First-principles data

r2SCAN run on Fe3GaNi4 in I4/mmm finished: elongation of the equilibrium shape = 1, flatness of the equilibrium shape = 1.04, mean surface energy of the equilibrium shape = 2.08 J/m², formation energy of a 5 nm particle = 0.031 eV per atom, sphericity of the equilibrium shape = 0.93
r2SCAN run on Co4GeMn3 in I4/mmm finished: elongation of the equilibrium shape = 1, flatness of the equilibrium shape = 1.03, share of the equilibrium shape on its main form of face = 20 %, mean surface energy of the equilibrium shape = 2.21 J/m², formation energy of a 5 nm particle = 0.003 eV per atom, sphericity of the equilibrium shape = 0.96
r²SCAN+rVV10 run on Mg2S4Sn in Pnma finished: elongation of the equilibrium shape = 1.1, flatness of the equilibrium shape = 1.103, share of the equilibrium shape on its main form of face = 39 %, mean surface energy of the equilibrium shape = 0.66 J/m², formation energy of a 5 nm particle = -1.060 eV per atom, sphericity of the equilibrium shape = 0.94
r²SCAN+rVV10 run on Hg7Tl5 in C2/m finished: elongation of the equilibrium shape = 1.03, flatness of the equilibrium shape = 1.02, share of the equilibrium shape on its main form of face = 32 %, mean surface energy of the equilibrium shape = 0.45 J/m², formation energy of a 5 nm particle = 0.077 eV per atom
r2SCAN run on C4NiTi6 in Cmcm finished: elongation of the equilibrium shape = 1.12, flatness of the equilibrium shape = 1, share of the equilibrium shape on its main form of face = 39 %, mean surface energy of the equilibrium shape = 2.225 J/m², formation energy of a 5 nm particle = -0.632 eV per atom, sphericity of the equilibrium shape = 0.88
r2SCAN run on NYZr3 in Pmn2_1 finished: elongation of the equilibrium shape = 1.06, flatness of the equilibrium shape = 1.222, share of the equilibrium shape on its main form of face = 33 %, mean surface energy of the equilibrium shape = 1.56 J/m², formation energy of a 5 nm particle = -0.492 eV per atom, sphericity of the equilibrium shape = 0.94
r2SCAN run on La3Si4 in Immm finished: elongation of the equilibrium shape = 1.26, flatness of the equilibrium shape = 1.1, share of the equilibrium shape on its main form of face = 48 %, mean surface energy of the equilibrium shape = 0.82 J/m², formation energy of a 5 nm particle = -0.618 eV per atom, sphericity of the equilibrium shape = 0.90
r2SCAN run on LaGdO2 in R-3m finished: elongation of the equilibrium shape = 1.016, flatness of the equilibrium shape = 1, mean surface energy of the equilibrium shape = 1.03 J/m², formation energy of a 5 nm particle = -2.930 eV per atom, sphericity of the equilibrium shape = 0.93
r²SCAN+rVV10 run on CdSe2Zn in P-4m2 finished: elongation of the equilibrium shape = 1, flatness of the equilibrium shape = 1.02, share of the equilibrium shape on its main form of face = 67 %, mean surface energy of the equilibrium shape = 0.50 J/m², formation energy of a 5 nm particle = -0.659 eV per atom, sphericity of the equilibrium shape = 0.91
r²SCAN+rVV10 run on CuKO2Tl2 in Pnnm finished: elongation of the equilibrium shape = 1.34, flatness of the equilibrium shape = 1.35, share of the equilibrium shape on its main form of face = 41 %, mean surface energy of the equilibrium shape = 0.32 J/m², formation energy of a 5 nm particle = -0.786 eV per atom, sphericity of the equilibrium shape = 0.85
r²SCAN+rVV10 run on AgTe2Tm in P-3m1 (remark: with most of the surface rearranged) finished: elongation of the equilibrium shape = 1, flatness of the equilibrium shape = 1, mean surface energy of the equilibrium shape = 0.52 J/m², formation energy of a 5 nm particle = -0.929 eV per atom, sphericity of the equilibrium shape = 0.91
r2SCAN run on Sc12Ni6Ge in Im-3 finished: elongation of the equilibrium shape = 1, flatness of the equilibrium shape = 1, share of the equilibrium shape on its main form of face = 46 %, mean surface energy of the equilibrium shape = 1.40 J/m², formation energy of a 5 nm particle = -0.208 eV per atom, sphericity of the equilibrium shape = 0.98
r2SCAN run on AsCuSe in Pnma finished: elongation of the equilibrium shape = 1.03, flatness of the equilibrium shape = 1.063, share of the equilibrium shape on its main form of face = 21 %, mean surface energy of the equilibrium shape = 0.42 J/m², formation energy of a 5 nm particle = -0.102 eV per atom, sphericity of the equilibrium shape = 0.94
r²SCAN+rVV10 run on Dy4HgSe2 in Cmcm finished: elongation of the equilibrium shape = 1.04, flatness of the equilibrium shape = 1.056, share of the equilibrium shape on its main form of face = 47 %, mean surface energy of the equilibrium shape = 1.06 J/m², formation energy of a 5 nm particle = -1.151 eV per atom, sphericity of the equilibrium shape = 0.91
r2SCAN run on Pd4Se in P-42_1c finished: elongation of the equilibrium shape = 1, flatness of the equilibrium shape = 1.06, share of the equilibrium shape on its main form of face = 22 %, mean surface energy of the equilibrium shape = 1.157 J/m², formation energy of a 5 nm particle = -0.033 eV per atom, sphericity of the equilibrium shape = 0.98
r²SCAN+rVV10 run on chalcopyrite ZnSiP2 in I-42d finished: elongation of the equilibrium shape = 1.03, flatness of the equilibrium shape = 1, share of the equilibrium shape on its main form of face = 48 %, mean surface energy of the equilibrium shape = 1.18 J/m², formation energy of a 5 nm particle = -0.219 eV per atom, sphericity of the equilibrium shape = 0.94
r²SCAN+rVV10 run on epsilon-titanium monoxide finished: elongation of the equilibrium shape = 1, flatness of the equilibrium shape = 1.14, share of the equilibrium shape on its main form of face = 57 %, mean surface energy of the equilibrium shape = 2.061 J/m², formation energy of a 5 nm particle = -2.701 eV per atom, sphericity of the equilibrium shape = 0.93
r²SCAN+rVV10 run on As3CuGe2 in Cc finished: elongation of the equilibrium shape = 1.03, flatness of the equilibrium shape = 1.022, mean surface energy of the equilibrium shape = 0.87 J/m², formation energy of a 5 nm particle = 0.092 eV per atom, sphericity of the equilibrium shape = 0.96
r2SCAN run on B6C3Nb7 in Cmmm finished: elongation of the equilibrium shape = 1.04, flatness of the equilibrium shape = 1.11, mean surface energy of the equilibrium shape = 2.125 J/m², formation energy of a 5 nm particle = -0.572 eV per atom, sphericity of the equilibrium shape = 0.85
r2SCAN run on Ca2Hf7O16 in R-3 finished: elongation of the equilibrium shape = 1.19, flatness of the equilibrium shape = 1, share of the equilibrium shape on its main form of face = 80 %, mean surface energy of the equilibrium shape = 1.13 J/m², formation energy of a 5 nm particle = -3.618 eV per atom, sphericity of the equilibrium shape = 0.847
r²SCAN+rVV10 run on AlCuNi6 in P4/mmm finished: elongation of the equilibrium shape = 1, flatness of the equilibrium shape = 1.01, mean surface energy of the equilibrium shape = 2.478 J/m², formation energy of a 5 nm particle = 0.041 eV per atom, sphericity of the equilibrium shape = 0.94
r2SCAN run on Rh3SnB in P4/mbm finished: elongation of the equilibrium shape = 1.01, flatness of the equilibrium shape = 1, share of the equilibrium shape on its main form of face = 17 %, mean surface energy of the equilibrium shape = 1.84 J/m², formation energy of a 5 nm particle = -0.252 eV per atom, sphericity of the equilibrium shape = 0.96
r2SCAN run on Nb5O9Sr2 in P4/mmm finished: elongation of the equilibrium shape = 1, flatness of the equilibrium shape = 1.153, share of the equilibrium shape on its main form of face = 41 %, mean surface energy of the equilibrium shape = 1.37 J/m², formation energy of a 5 nm particle = -2.641 eV per atom, sphericity of the equilibrium shape = 0.89
r2SCAN run on Sc5As4S in Immm finished: elongation of the equilibrium shape = 1.01, flatness of the equilibrium shape = 1.001, mean surface energy of the equilibrium shape = 0.70 J/m², formation energy of a 5 nm particle = -1.591 eV per atom, sphericity of the equilibrium shape = 0.81